## BrNZr in P4/nmm, tetragonal
r2SCAN+rVV10 results
lowest optical phonon frequency: -15 cm^-1
wavenumber of the highest vibrational mode at the Brillouin zone center with TO–LO splitting: 707 cm^-1

## Be$_2$F$_5$Li in C2/c, monoclinic
r2SCAN+rVV10 results
lowest optical phonon frequency: 34 cm^-1
wavenumber of the highest vibrational mode at the Brillouin zone center with TO–LO splitting: 1031 cm^-1
combined spectral width of the hyperbolic regions: 441 cm^-1
lowest polar phonon frequency: 321 cm^-1